DFT results

[MACE-MPA-0 (machine-learned potential)] CuPt intermetallic in P4/mmm (remark: doubtful: the cell and its end members may not have kept one structure): ΔH_mix from the Fm-3m end members Pt and Cu = -137.6 meV per atom